Calculated properties

| compound | symmetry | theory | remark | energy of mixing from Mg2Zn3O5 and Mg2Cd3O5 in the Imm2 structure [meV/atom] |
|---|---|---|---|---|
| orthorhombic Mg₂ZnCd₂O₅ | Imm2, orthorhombic | r2SCAN+D3(BJ)-ATM | doubtful: it includes the strain energy of another functional's geometry | 0.909 |